Computed values

According to r2SCAN+rVV10, C15H13N3OS2 (P-1) has a nitrogen 2p occupation number per atom of 3.6, a centroid of the occupied N 2p PDOS (E_VBM = 0) of -4.53 eV, a sulfur 3p occupation number per atom of 3.8 and a centroid of the occupied S 3p PDOS (E_VBM = 0) of -3.38 eV.
At the r²SCAN level, Y2MnO2Se2 (C2/m) shows an yttrium 4d occupation number per atom of 1.3, a centroid of the occupied Y 4d PDOS (E_VBM = 0) of -4.07 eV, a manganese 3d occupation number per atom of 5.2, a centroid of the occupied Mn 3d PDOS (E_VBM = 0) of -2.88 eV, an oxygen 2p occupation number per atom of 5.0 and a centroid of the occupied O 2p PDOS (E_VBM = 0) of -4.60 eV.
At the r2SCAN+U level, Na5Ce3O8 (R-3m) shows a cerium 5d occupation number per atom of 1.4, a Ce 5d-band center vs. EF (occupied states) of -4.34 eV, a cerium 4f occupation number per atom of 0.9, a Ce 4f-band center vs. EF (occupied states) of -2.10 eV, an oxygen 2p occupation number per atom of 4.9 and an O 2p-band center vs. EF (occupied states) of -3.59 eV.
According to r²SCAN, La2Rh3PtP4 (P-4m2) has a lanthanum 5d occupation number per atom of 2.3, a La 5d-band center vs. EF (occupied states) of -3.15 eV, a lanthanum 4f occupation number per atom of 0.2, a La 4f-band center vs. EF (occupied states) of -2.19 eV, a rhodium 4d occupation number per atom of 8.3 and a Rh 4d-band center vs. EF (occupied states) of -3.27 eV.
At the r²SCAN level, CsMoSbO6 (Ima2) shows an antimony 5p occupation number per atom of 1.0, a centroid of the occupied Sb 5p PDOS (E_VBM = 0) of -4.68 eV, an oxygen 2p occupation number per atom of 4.9 and a centroid of the occupied O 2p PDOS (E_VBM = 0) of -2.22 eV.
At the r2SCAN+U level, Bi2NiZrO6 (P21/c) shows a bismuth 6s occupation number per atom of 1.8, a centroid of the occupied Bi 6s PDOS (E_VBM = 0) of -8.27 eV, a bismuth 6p occupation number per atom of 1.3, a centroid of the occupied Bi 6p PDOS (E_VBM = 0) of -3.97 eV, a nickel 3d occupation number per atom of 8.2 and a centroid of the occupied Ni 3d PDOS (E_VBM = 0) of -2.88 eV.
At the r²SCAN level, K2GaB5O10·4H2O (C2221) shows a hydrogen 1s occupation number per atom of 0.4, a centroid of the occupied H 1s PDOS (E_VBM = 0) of -6.21 eV, a boron 2p occupation number per atom of 1.1, a centroid of the occupied B 2p PDOS (E_VBM = 0) of -4.42 eV, an oxygen 2p occupation number per atom of 5.0 and a centroid of the occupied O 2p PDOS (E_VBM = 0) of -2.63 eV.
According to r²SCAN, Mg2CuAgBi2 (Pm) has a copper 3d occupation number per atom of 9.8, a Cu 3d-band center vs. EF (occupied states) of -3.58 eV, a silver 4d occupation number per atom of 9.8, an Ag 4d-band center vs. EF (occupied states) of -5.85 eV, a bismuth 6s occupation number per atom of 1.9 and a Bi 6s-band center vs. EF (occupied states) of -11.49 eV.
According to r²SCAN, Sc6MgAl2 (P42/mnm) has a scandium 3d occupation number per atom of 1.9, a Sc 3d-band center vs. EF (occupied states) of -0.98 eV, an aluminum 3p occupation number per atom of 2.9 and an Al 3p-band center vs. EF (occupied states) of -1.91 eV.
At the r²SCAN level, Sc4ZrNi2Bi (I4/mcm) shows a bismuth 6s occupation number per atom of 1.6, a Bi 6s-band center vs. EF (occupied states) of -11.65 eV, a bismuth 6p occupation number per atom of 4.0 and a Bi 6p-band center vs. EF (occupied states) of -3.28 eV.
According to r²SCAN, Sc2GaAl3 (Pmm2) has a scandium 3d occupation number per atom of 2.0, a Sc 3d-band center vs. EF (occupied states) of -1.79 eV, a gallium 4s occupation number per atom of 1.0, a Ga 4s-band center vs. EF (occupied states) of -7.29 eV, a gallium 4p occupation number per atom of 2.4 and a Ga 4p-band center vs. EF (occupied states) of -3.34 eV.
At the r²SCAN level, Sr3Pt7Si2 (R-3m) shows a platinum 5d occupation number per atom of 9.1, a Pt 5d-band center vs. EF (occupied states) of -3.70 eV, a silicon 3p occupation number per atom of 2.9 and a Si 3p-band center vs. EF (occupied states) of -5.12 eV.